AlC₂Mo₃ (P6₃/mmc)
functional: r2SCAN
density of states within about 0.4 eV of the Fermi level: 0.699 states/eV per atom
shear modulus (Hill average): 109.8 GPa
Young's modulus (Hill average): 283.4 GPa
elastic constant C11: 363.6 GPa
elastic constant C12: 151.4 GPa
elastic constant C13: 157.0 GPa

As₃PRh₄Ta₄ (Pm)
functional: WC
density of states within about 0.4 eV of the Fermi level: 0.568 states/eV per atom

Cr₃Mo₃Si₂ (R-3)
functional: PBEsol
density of states within about 0.4 eV of the Fermi level: 0.618 states/eV per atom

CaN₂Zr (Imma)
functional: N12
density of states within about 0.4 eV of the Fermi level: 0.141 states/eV per atom

AgAuCo₄Zr₆ (I4/mmm), +1% uniaxial strain along [001], other dimensions held
functional: PBEsol
density of states within about 0.4 eV of the Fermi level: 1.124 states/eV per atom
energy relative to the unstrained cell: 0.997 meV/atom
uniaxial stress, positive in tension: 1.913 GPa

La₂PdPtY₃ (P-1), +0.75% biaxial strain in the (001) plane
functional: r2SCAN
density of states within about 0.4 eV of the Fermi level: 1.136 states/eV per atom
energy relative to the unstrained cell: 0.813 meV/atom
mean in-plane stress, positive in tension: 0.567 GPa

C₁₀H₄Sb₂S₂ (P2₁/c)
functional: SOGGA
density of states within about 0.4 eV of the Fermi level: 0.090 states/eV per atom

Se₁₀Ti₄Zr (P-3m1), on the lattice of ZrTi4S10
functional: LDA
density of states within about 0.4 eV of the Fermi level: 0.354 states/eV per atom